Calculated properties

[HSE06//r2SCAN+rVV10] Br-covered InP(110) at a coverage of 8.2 Br atoms/nm², starting from the clean surface, 1.47 nm² supercell (remark: a rebuilt layer, which a real surface needn't reach; r2SCAN+rVV10 missed its lab check on level shifts): Ev of the slab's upper half relative to E_vac = -7.06 eV, vacuum-referenced CBM projected on the upper half of the slab = -5.38 eV